At the r²SCAN + dilute-defect thermodynamics level, Al6 Re1 (Cmcm, orthorhombic) (Re-rich by 0.2 at.%) (remark: this method missed its lab check on diffusion in compounds; a lower path may exist; may not be converged with the cell's size) shows a sum of effective vacancy formation and migration energies for Re vacancy diffusion along b at 300 °C of 6.98 eV.